H-occupied O vacancy in amorphous In-Ga oxide with In:Ga = 1:2, charge +1, with H bonded to Ga at 1.59 Å, Ga at 2.03 Å, and 2.39 Å from the nearest O; r2SCAN meta-GGA (remark: a learned potential made the glass; this method's wavenumbers just missed their lab check); frequency of the highest harmonic H mode: 1780 cm⁻¹; Bader charge of the hydrogen atom: -0.43 e
hydrogen interstitial defect in amorphous In-Ga-Zn oxide of metal composition In:Ga:Zn = 1:4:1, charge -1, with H bonded to Ga at 1.63 Å, Ga at 1.65 Å, and 2.34 Å from the nearest O; r2SCAN meta-GGA (remark: a learned potential made the glass; this method's wavenumbers just missed their lab check); frequency of the highest harmonic H mode: 2090 cm⁻¹; Bader charge of the hydrogen atom: -0.49 e
H-occupied O vacancy in amorphous In-Ga oxide with In:Ga = 3:1, charge +1, with H bonded to Ga at 1.59 Å, and 2.67 Å from the nearest O; r2SCAN meta-GGA (remark: a learned potential made the glass; this method's wavenumbers just missed their lab check); frequency of the highest harmonic H mode: 1772 cm⁻¹; Bader charge of the hydrogen atom: -0.43 e
H-occupied O vacancy in amorphous In-Zn oxide with In:Zn = 5:1, charge +1, with H bonded to In at 1.84 Å, In at 2.03 Å, and 2.88 Å from the nearest O; r2SCAN meta-GGA (remark: a learned potential made the glass; this method's wavenumbers just missed their lab check); frequency of the highest harmonic H mode: 1409 cm⁻¹; Bader charge of the hydrogen atom: -0.43 e
interstitial H in amorphous In-Ga-Zn oxide (In:Ga:Zn = 1:2:1), charge -1, with H bonded to Zn at 1.68 Å, Ga at 1.86 Å, Zn at 2.00 Å, and 2.49 Å from the nearest O; r2SCAN meta-GGA (remark: a learned potential made the glass; this method's wavenumbers just missed their lab check); frequency of the highest harmonic H mode: 1424 cm⁻¹; Bader charge of the hydrogen atom: -0.48 e
an O vacancy holding one H in amorphous In-Ga oxide (In:Ga = 2:1), charge -1, with H bonded to Ga at 1.56 Å, In at 2.22 Å, and 2.43 Å from the nearest O; r2SCAN meta-GGA (remark: a learned potential made the glass; this method's wavenumbers just missed their lab check); frequency of the highest harmonic H mode: 1934 cm⁻¹; Bader charge of the hydrogen atom: -0.46 e
interstitial H in amorphous Ga-Zn oxide (Ga:Zn = 1:5), charge -1, with H bonded to Zn at 1.69 Å, Zn at 2.02 Å, and 2.61 Å from the nearest O; r2SCAN meta-GGA (remark: a learned potential made the glass; this method's wavenumbers just missed their lab check); frequency of the highest harmonic H mode: 1313 cm⁻¹; Bader charge of the hydrogen atom: -0.48 e
H interstitial in an amorphous Ga-Zn mixed oxide (Ga:Zn = 5:1 by moles of metal), charge -1, with H bonded to Ga at 1.55 Å, and 2.35 Å from the nearest O; r2SCAN meta-GGA (remark: a learned potential made the glass; this method's wavenumbers just missed their lab check); frequency of the highest harmonic H mode: 1967 cm⁻¹; Bader charge of the hydrogen atom: -0.41 e